DFT results

Task: estimate the r2SCAN result for BaCaAs2O7 in P-1.
Answer: computed energy band gap 4.55 eV

Q: What does DD-r2SCANH with spin-orbit coupling give for Ba₂NF in I4₁/amd, tetragonal?
A: The computed energy band gap is 1.34 eV.

Q: What does evGW0 give for MgGa₂Te₄ in I4̄, tetragonal?
A: The computed energy band gap is 2.70 eV.

Task: estimate the HSE06 result for NaCa₄(BO₃)₃ in P1, triclinic.
Answer: computed energy band gap 6.34 eV